Relaxed structures from a DFT study of these cases:
- a 2-atom Co cluster on θ-TaN(0001), with a full layer of NH in the places of the next N
- a single Co adatom on θ-TaN(0001), with a full layer of NH in the places of the next N
- a 3-atom Co cluster on θ-TaN(0001), with a full layer of NH in the places of the next N
- a 4-atom Co cluster on θ-TaN(0001), with a full layer of NH in the places of the next N
- a 5-atom Co cluster on θ-TaN(0001), with a full layer of NH in the places of the next N
- a 6-atom Co cluster on θ-TaN(0001), with a full layer of NH in the places of the next N

They can include metastable forms and reference structures, such as a clean host or a free molecule. Learned potentials proposed many of the starting structures, and made any amorphous part.

A slab (Co5H12N48Ta48, net moment 9.3 μB), relaxed in r2SCAN+rVV10 with the first 36 atoms held:
113
Lattice="10.1499 0 0 -5.0749 8.79 0 0 0 29.4" pbc="T T F"
Ta 0 0 2
Ta 5.075 0 2
Ta 2.537 1.465 2
Ta 7.612 1.465 2
Ta 0 2.93 2
Ta 5.075 2.93 2
Ta -2.538 4.395 2
Ta 2.537 4.395 2
Ta 0 5.86 2
Ta 5.075 5.86 2
Ta -2.538 7.325 2
Ta 2.537 7.325 2
N 3.383 0 3.44
N 8.458 0 3.44
N 0.846 1.465 3.44
N 5.921 1.465 3.44
N -1.692 2.93 3.44
N 3.383 2.93 3.44
N 0.846 4.395 3.44
N 5.921 4.395 3.44
N -1.692 5.86 3.44
N 3.383 5.86 3.44
N -4.229 7.325 3.44
N 0.846 7.325 3.44
Ta 0 0 4.88
Ta 5.075 0 4.88
Ta 2.537 1.465 4.88
Ta 7.612 1.465 4.88
Ta 0 2.93 4.88
Ta 5.075 2.93 4.88
Ta -2.538 4.395 4.88
Ta 2.537 4.395 4.88
Ta 0 5.86 4.88
Ta 5.075 5.86 4.88
Ta -2.538 7.325 4.88
Ta 2.537 7.325 4.88
N 3.385 -0.001 6.325
N 8.46 0.001 6.325
N 0.844 1.462 6.322
N 5.922 1.467 6.327
N 3.384 2.929 6.321
N 8.46 2.923 6.319
N 0.841 4.395 6.321
N 5.912 4.395 6.32
N -1.691 5.867 6.319
N 3.384 5.861 6.321
N -4.228 7.323 6.328
N 0.844 7.328 6.322
Ta 7.609 4.395 7.729
Ta 5.08 0.008 7.775
Ta 2.536 1.464 7.764
Ta 7.614 1.459 7.777
Ta -0.001 2.923 7.766
Ta 5.069 2.929 7.776
Ta 2.527 4.395 7.76
Ta -0.001 5.866 7.766
Ta 5.069 5.86 7.776
Ta -2.536 7.331 7.777
Ta 2.536 7.326 7.764
Ta -5.07 8.782 7.775
N 3.403 0.003 9.191
N 0.841 1.446 9.195
N 5.933 1.477 9.227
N -1.682 2.917 9.164
N 3.365 2.934 9.18
N 0.807 4.395 9.193
N 5.892 4.395 9.173
N -1.683 5.872 9.164
N 3.365 5.856 9.18
N -4.216 7.313 9.227
N 0.84 7.343 9.195
N 3.403 8.786 9.191
Ta 7.607 4.394 10.482
Ta 2.545 1.477 10.637
Ta 2.474 4.395 10.613
Ta 2.545 7.312 10.637
Ta 5.093 0.043 10.653
Ta 7.707 1.453 10.703
Ta -0.005 2.882 10.671
Ta 5.009 2.966 10.696
Ta 5.009 5.824 10.696
Ta -0.005 5.907 10.671
Ta -2.442 7.336 10.703
Ta 5.093 8.746 10.654
N 3.289 2.952 11.87
N 3.289 5.837 11.869
N 3.416 0.062 11.972
N 0.905 1.471 11.977
N 0.774 4.395 11.988
N 0.905 7.318 11.976
N 3.416 8.727 11.972
N 5.66 1.659 12.29
N 5.658 7.131 12.292
N 8.672 2.548 12.38
N 5.48 4.394 12.353
N -1.479 6.241 12.381
Co 6.901 3.157 12.501
Co -1.186 4.395 12.456
Co -3.25 5.633 12.501
Co 6.702 0.196 12.746
Co -3.447 8.592 12.745
H 0.807 1.968 12.861
H 3.26 2.936 12.883
H 1.233 4.396 12.896
H 3.263 5.851 12.882
H 0.805 6.821 12.86
H -1.16 8.789 12.859
H 3.913 8.789 12.858
H 4.945 1.735 13.021
H 4.945 7.057 13.026
H -1.111 1.976 13.141
H 4.776 4.395 13.091
H -1.112 6.814 13.141

A slab (Co5H12N48Ta48), relaxed in RPBE with the first 36 atoms held:
113
Lattice="10.1499 0 0 -5.0749 8.79 0 0 0 29.4" pbc="T T F"
Ta 0 0 2
Ta 5.075 0 2
Ta 2.537 1.465 2
Ta 7.612 1.465 2
Ta 0 2.93 2
Ta 5.075 2.93 2
Ta -2.538 4.395 2
Ta 2.537 4.395 2
Ta 0 5.86 2
Ta 5.075 5.86 2
Ta -2.538 7.325 2
Ta 2.537 7.325 2
N 3.383 0 3.44
N 8.458 0 3.44
N 0.846 1.465 3.44
N 5.921 1.465 3.44
N -1.692 2.93 3.44
N 3.383 2.93 3.44
N 0.846 4.395 3.44
N 5.921 4.395 3.44
N -1.692 5.86 3.44
N 3.383 5.86 3.44
N -4.229 7.325 3.44
N 0.846 7.325 3.44
Ta 0 0 4.88
Ta 5.075 0 4.88
Ta 2.537 1.465 4.88
Ta 7.612 1.465 4.88
Ta 0 2.93 4.88
Ta 5.075 2.93 4.88
Ta -2.538 4.395 4.88
Ta 2.537 4.395 4.88
Ta 0 5.86 4.88
Ta 5.075 5.86 4.88
Ta -2.538 7.325 4.88
Ta 2.537 7.325 4.88
N 3.384 0.002 6.34
N 0.846 1.463 6.341
N 5.919 1.471 6.345
N -1.69 2.928 6.338
N 3.386 2.932 6.346
N 0.844 4.395 6.341
N 5.912 4.395 6.348
N -1.69 5.862 6.338
N 3.386 5.858 6.346
N 0.846 7.327 6.341
N 5.919 7.319 6.345
N 3.384 8.789 6.34
Ta 5.079 0.01 7.808
Ta 2.539 1.467 7.807
Ta 7.611 1.463 7.806
Ta 0.001 2.926 7.809
Ta 5.072 2.932 7.841
Ta 2.533 4.395 7.811
Ta 7.607 4.395 7.786
Ta 0.001 5.864 7.81
Ta 5.072 5.858 7.841
Ta -2.539 7.327 7.806
Ta 2.539 7.322 7.807
Ta 5.079 8.78 7.807
N 3.397 0.007 9.236
N -1.681 2.939 9.208
N -1.681 5.851 9.208
N 3.397 8.783 9.236
N 0.836 1.445 9.257
N 5.937 1.471 9.283
N 3.373 2.936 9.268
N 0.806 4.395 9.255
N 5.904 4.395 9.265
N 3.372 5.854 9.268
N -4.213 7.319 9.283
N 0.835 7.345 9.257
Ta -2.537 4.395 10.629
Ta 5.069 0.015 10.712
Ta 2.541 1.469 10.722
Ta 7.715 1.487 10.72
Ta 2.463 4.395 10.698
Ta -2.435 7.302 10.72
Ta 2.541 7.32 10.722
Ta 5.069 8.775 10.711
Ta -0.022 2.888 10.771
Ta -0.022 5.901 10.77
Ta 5.026 2.949 10.88
Ta 5.027 5.841 10.881
N 3.246 2.975 11.985
N 3.246 5.814 11.985
N 3.379 8.723 12.05
N 3.379 0.065 12.05
N 0.93 1.355 12.091
N 0.735 4.395 12.123
N 0.929 7.432 12.091
N 5.609 4.394 12.546
Co 6.623 0.508 12.647
N -1.427 2.545 12.578
N -1.428 6.244 12.577
Co -3.529 8.279 12.647
Co -1.227 4.394 12.658
N 5.438 1.829 12.771
Co 6.925 2.979 12.755
Co -3.224 5.809 12.755
N 5.439 6.957 12.774
H 3.859 0.126 12.948
H 3.868 8.663 12.942
H 0.847 1.771 13.019
H 3.17 2.952 13
H 1.2 4.395 13.033
H 3.171 5.838 13
H 0.846 7.018 13.019
H -1.046 1.958 13.326
H 4.927 4.394 13.314
H -1.045 6.832 13.324
H 4.784 1.941 13.558
H 4.786 6.843 13.563

A slab (Co6H12N48Ta48, net moment 2.9 μB), relaxed in PBEsol with the first 36 atoms held:
114
Lattice="10.1499 0 0 -5.0749 8.79 0 0 0 29.4" pbc="T T F"
Ta 0 0 2
Ta 5.075 0 2
Ta 2.537 1.465 2
Ta 7.612 1.465 2
Ta 0 2.93 2
Ta 5.075 2.93 2
Ta -2.538 4.395 2
Ta 2.537 4.395 2
Ta 0 5.86 2
Ta 5.075 5.86 2
Ta -2.538 7.325 2
Ta 2.537 7.325 2
N 3.383 0 3.44
N 8.458 0 3.44
N 0.846 1.465 3.44
N 5.921 1.465 3.44
N -1.692 2.93 3.44
N 3.383 2.93 3.44
N 0.846 4.395 3.44
N 5.921 4.395 3.44
N -1.692 5.86 3.44
N 3.383 5.86 3.44
N -4.229 7.325 3.44
N 0.846 7.325 3.44
Ta 0 0 4.88
Ta 5.075 0 4.88
Ta 2.537 1.465 4.88
Ta 7.612 1.465 4.88
Ta 0 2.93 4.88
Ta 5.075 2.93 4.88
Ta -2.538 4.395 4.88
Ta 2.537 4.395 4.88
Ta 0 5.86 4.88
Ta 5.075 5.86 4.88
Ta -2.538 7.325 4.88
Ta 2.537 7.325 4.88
N 0.845 1.465 6.321
N 5.918 1.461 6.301
N -1.686 2.934 6.313
N 3.376 2.929 6.307
N 0.845 4.394 6.316
N 5.924 4.401 6.308
N -1.691 5.86 6.315
N 3.383 5.863 6.316
N -4.231 7.327 6.317
N 0.849 7.322 6.314
N -1.697 8.788 6.314
N 3.387 8.786 6.314
Ta 7.615 1.464 7.728
Ta 5.069 2.933 7.721
Ta -0.006 8.785 7.743
Ta 2.529 1.463 7.764
Ta 0.003 2.932 7.773
Ta -2.533 4.4 7.757
Ta 2.536 4.397 7.759
Ta 0.004 5.861 7.762
Ta 5.076 5.861 7.757
Ta -2.54 7.325 7.764
Ta 2.542 7.324 7.771
Ta -5.074 8.789 7.774
N 5.9 1.456 9.086
N 3.371 2.922 9.145
N 5.926 4.4 9.136
N 3.376 0.003 9.176
N 0.839 1.462 9.21
N -1.685 2.944 9.155
N 0.85 4.403 9.185
N -1.682 5.866 9.175
N 3.389 5.859 9.182
N 0.853 7.327 9.178
N 5.915 7.323 9.186
N 3.391 8.782 9.173
Ta 7.578 1.478 10.508
Ta 5.045 2.926 10.53
Ta -2.489 4.41 10.648
Ta 2.544 4.379 10.64
Ta 0.016 5.875 10.623
Ta 5.083 5.865 10.631
Ta -2.533 7.345 10.637
Ta -0.017 8.768 10.612
Ta 2.522 1.472 10.653
Ta 0.009 2.967 10.685
Ta 2.561 7.31 10.681
Ta 5.071 8.765 10.681
N 5.981 1.505 11.749
N 3.428 2.907 11.923
N 5.941 4.285 11.854
N 0.871 4.431 11.876
N 3.402 5.787 11.929
N -1.713 5.914 11.947
N -4.186 7.314 11.944
N 3.414 0.045 11.953
N 0.782 1.472 11.993
N 0.852 7.341 11.968
N -1.501 3.262 12.337
N 3.5 8.428 12.364
Co 8.979 1.44 12.484
Co 6.808 0.212 12.728
Co 6.853 2.856 12.692
H 1.205 1.514 12.93
Co 4.54 1.61 12.882
H 0.954 4.406 12.894
Co 6.564 5.569 12.905
H -1.333 5.913 12.906
H 3.264 6.003 12.925
H 0.591 7.032 12.914
H -4.354 7.666 12.899
H -1.795 8.453 12.898
Co 4.486 4.108 12.957
H -1.138 3.887 13.072
H 3.833 7.804 13.121
H 5.478 0.615 13.8
H 5.074 2.835 13.86
H 5.314 5.215 13.945
